First-principles data

[CCSD(T)//ωB97X-D3(BJ)] gaseous MnS, name: manganese monosulfide (remark: not checked against measurements; a ground state's spin is unsure): adiabatic electron affinity (EA_a) = 1.89 eV, anion vertical electron detachment energy (VEDE) = 1.97 eV
[ωB97M-V//ωB97X-D3(BJ)] gaseous AlF2(NCMe), name: (acetonitrile)difluoroaluminium (remark: not checked against measurements): EA (adiabatic, anion made up of loosely associated fragments) = 1.89 eV
[ωB97M-V//ωB97X-D3(BJ)] gaseous LaHCl, name: chlorohydridolanthanum (remark: not checked against measurements): adiabatic electron affinity (EA_a) = 1.03 eV
[ωB97M-V//ωB97X-D3(BJ)] gaseous CH2CHCH2CH2CH2 (remark: not checked against measurements): adiabatic electron affinity (EA_a) = 0.10 eV